Simulation summary

1. Sn on Ga's site with added H near the interface of amorphous HfO2 on amorphous InGa3Zn2O8, 1.4 Å into the amorphous InGa3Zn2O8 from interface 1: r²SCAN (remark: one site in one model; includes a wider rearrangement of the stack; the passivant doesn't stay bonded at the defect; not checked against measurements) energy to release H to an interstitial site 4.9 Å into amorphous InGa₃Zn₂O₈, Fermi level at the VBM of amorphous InGa₃Zn₂O₈ 0.76 eV, binding energy (positive if bound) relative to interstitial H 4.9 Å into the amorphous InGa₃Zn₂O₈, Fermi level at the CBM of amorphous InGa₃Zn₂O₈ 0.76 eV